Calculated properties

Pb4Mg3S7 [R-3m, no. 166] was studied in PET-MAD-S 1.6 (machine-learned potential), where its lowest zone-center optical phonon frequency (negative if imaginary) equals 30.68 1/cm.
Within r2SCAN, D022 TaNi3 [I4/mmm] (-1.2% biaxial strain in the (001) plane) is found to have a lowest zone-center optical phonon frequency (negative if imaginary) of 162.4 1/cm.
Within HISS, SiO2 [C2] (-2.4% biaxial strain in the (010) plane) is found to have a lowest zone-center optical phonon frequency (negative if imaginary) of 37.11 1/cm.
Within MACE-MPA-0 (machine-learned potential), SnZr2HfO8 [P-42m, no. 111] is found to have a lowest zone-center optical phonon frequency (negative if imaginary) of 103.1 1/cm.
Within HISS+SOC, ordered In0.2Al0.8P [I-4, no. 82] is found to have a lowest zone-center optical phonon frequency (negative if imaginary) of 122.3 1/cm.
Within LDA, BiZnP [I212121, no. 24] is found to have a lowest zone-center optical phonon frequency (negative if imaginary) of 55.32 1/cm.
Within PET-MAD-S 1.6 (machine-learned potential), LaAuZnAl2 [I-4m2] is found to have a lowest zone-center optical phonon frequency (negative if imaginary) of 58.57 1/cm.
Within PBEsol, HfTiCN [P-6m2] is found to have a lowest zone-center optical phonon frequency (negative if imaginary) of 73.74 1/cm, a phonon-induced electrical resistivity parallel to the basal plane at 300 K of 40.16 μΩ cm, a phonon resistivity ρ_ph parallel to c at T = 300 K of 22.21 μΩ cm, a λ_ep of 0.470 and a 300 K electron mean free path of 5.824 nm.
rhombohedral TaBiBa2O6 (biaxial ε_∥ = +1%, (10-10) plane) was studied in r2SCAN, where its lowest zone-center optical phonon frequency (negative if imaginary) equals 50.02 1/cm, its mean clamped-ion dielectric constant equals 5.144 and its mean long-wavelength refractive index equals 2.268.
Within PBEsol, CuMgP [P63mc, no. 186] is found to have a lowest zone-center optical phonon frequency (negative if imaginary) of 113.7 1/cm.
Within SevenNet-l3i5 (machine-learned potential), Co2YP2 [I4/mmm, no. 139] (biaxial ε_∥ = -0.8%, (100) plane) is found to have a lowest zone-center optical phonon frequency (negative if imaginary) of 153.5 1/cm.
AlGa2PAs2 [I-4m2, no. 119] (biaxial ε_∥ = -0.8%, (001) plane) was studied in r2SCAN, where its lowest zone-center optical phonon frequency (negative if imaginary) equals 83.00 1/cm, its lattice thermal conductivity (κ_xx + κ_yy + κ_zz)/3 at 300 K equals 46.58 W/(m·K), its phonon thermal conductivity perpendicular to the c-axis at 300 K equals 51.54 W/(m·K) and its directionally averaged lattice thermal conductivity at 300 K without isotope scattering equals 47.85 W/(m·K).
Within PBEsol, AgLaSSe [R-3m, no. 166] is found to have a lowest zone-center optical phonon frequency (negative if imaginary) of 24.21 1/cm.
Within PBEsol, AuLaO2 [R-3m, no. 166] (12 GPa) is found to have a lowest zone-center optical phonon frequency (negative if imaginary) of 81.14 1/cm, a mean clamped-ion dielectric constant of 5.642, a mean long-wavelength refractive index of 2.375 and a birefringence Δn (n_e − n_o) of -0.107.
Within HSE06, TaAu [P4/nmm] (-2.4% uniaxial strain along [100]) is found to have a lowest zone-center optical phonon frequency (negative if imaginary) of 45.74 1/cm.
Within r2SCAN, AlBAsSb [Pmm2, no. 25] (biaxial ε_∥ = -0.5%, (001) plane) is found to have a lowest zone-center optical phonon frequency (negative if imaginary) of 86.91 1/cm, a lattice thermal conductivity (κ_xx + κ_yy + κ_zz)/3 at 300 K of 52.64 W/(m·K) and a directionally averaged lattice thermal conductivity at 300 K without isotope scattering of 54.79 W/(m·K).
TaMoWC3 [P-6, no. 174] was studied in PET-OMat-S (machine-learned potential), where its lowest zone-center optical phonon frequency (negative if imaginary) equals 154.6 1/cm.
strontium hafnate [Cmcm, no. 63] (in the SrPtO3 lattice) was studied in HSE06, where its lowest zone-center optical phonon frequency (negative if imaginary) equals 58.84 1/cm.
Within PBEsol, Al2TeSe4 [I4/m, no. 87] (biaxial ε_∥ = -1%, (001) plane) is found to have a lowest zone-center optical phonon frequency (negative if imaginary) of 93.79 1/cm, a lattice thermal conductivity (κ_xx + κ_yy + κ_zz)/3 at 300 K of 4.336 W/(m·K), a phonon thermal conductivity perpendicular to the c-axis at 300 K of 3.731 W/(m·K), a κ_L along the c axis at 300 K of 5.546 W/(m·K) and a directionally averaged lattice thermal conductivity at 300 K without isotope scattering of 4.455 W/(m·K).
Within PET-OMAD-S (machine-learned potential), stannite copper cadmium germanium selenide (-3.6% biaxial strain in (001), no Poisson relaxation) is found to have a lowest zone-center optical phonon frequency (negative if imaginary) of 29.27 1/cm.
ZrAl2Ge [I4/mmm] was studied in PBEsol, where its lowest zone-center optical phonon frequency (negative if imaginary) equals 90.19 1/cm, its phonon-induced electrical resistivity parallel to the basal plane at 300 K equals 30.38 μΩ cm, its phonon resistivity ρ_ph parallel to c at T = 300 K equals 18.87 μΩ cm, its λ_ep equals 0.467 and its 300 K electron mean free path equals 5.864 nm.
Within HSE06, lithium niobite [P63/mmc, no. 194] (biaxial ε_∥ = -2%, (10-10) plane) is found to have a lowest zone-center optical phonon frequency (negative if imaginary) of 76.55 1/cm.
Within r2SCAN, Al3Ni4Nb2Ge3 [I4/mmm, no. 139] is found to have a lowest zone-center optical phonon frequency (negative if imaginary) of 85.44 1/cm.
Au8WTa [Cmmm, no. 65] was studied in PET-OMAD-S (machine-learned potential), where its lowest zone-center optical phonon frequency (negative if imaginary) equals 46.86 1/cm.